First-principles data

Rb2CaCd2Te4 in C2/m, no. 12, in the Cs2CaCd2Te4 lattice by PBEsol -> min. optical phonon freq. at Γ (imag. as negative) 37.14 cm-1, average ε_∞ 6.030, static refractive index n(0) averaged over directions 2.455
Ca2TiGeO6 in Fm-3m, no. 225 by rigid-ion Morse (force field) -> min. optical phonon freq. at Γ (imag. as negative) -143.7 cm-1
GaBi3SeTe5 in Pm, no. 6 by r²SCAN+rVV10 -> min. optical phonon freq. at Γ (imag. as negative) -37.96 cm-1
InAlPAs in R3m, no. 160, biaxially strained by +0.5% in the (0001) plane by r2SCAN -> min. optical phonon freq. at Γ (imag. as negative) 65.57 cm-1, average lattice thermal conductivity at 300 K 36.92 W m-1 K-1, κ_ph(300 K) perpendicular to the c axis 39.36 W m-1 K-1, phonon thermal conductivity along the c-axis at 300 K 32.05 W m-1 K-1, average lattice thermal conductivity of the isotopically pure crystal at 300 K 37.02 W m-1 K-1
In2Ga2S3Se in R3m, +2% biaxial strain in the (0001) plane, other dimensions held by rVV10 -> min. optical phonon freq. at Γ (imag. as negative) 18.62 cm-1
Cr2Mn in Cmcm, no. 63, +1.6% biaxial (010) strain at constant perpendicular cell length by r2SCAN -> min. optical phonon freq. at Γ (imag. as negative) 121.1 cm-1
La2ZnSi in Pmc21, no. 26 by MACE-MPA-0 (machine-learned potential) -> min. optical phonon freq. at Γ (imag. as negative) 56.63 cm-1
SrPd2Al3 in P6/mmm, no. 191 by PET-MAD-S 1.6 (machine-learned potential) -> min. optical phonon freq. at Γ (imag. as negative) 105.4 cm-1